First-principles data

## transition state of the gas-phase oxidative addition Ir(MeCp) + H2S → IrH(MeCp)(SH), along the singlet reaction coordinate
ωB97X-D3(BJ) results
S-H distance (breaking bond): 1.40 Å
Mayer bond order of the breaking S–H bond: 0.82
Ir-S distance (forming bond): 2.22 Å
Mayer bond order of the incipient Ir···S bond: 1.01
Ir-H distance (forming bond): 2.15 Å
Mayer bond order of the incipient Ir···H bond: 0.15